First-principles data

compound, symmetry, theory, remark, enthalpy of mixing ΔH_mix from the P3m1 end members SnPtS2Se2 and SnPtS2Te2 [meV per atom]
Sn4Pt4S8Te7Se, P3m1, LDA, doubtful: it includes the strain energy of another functional's geometry, 14.93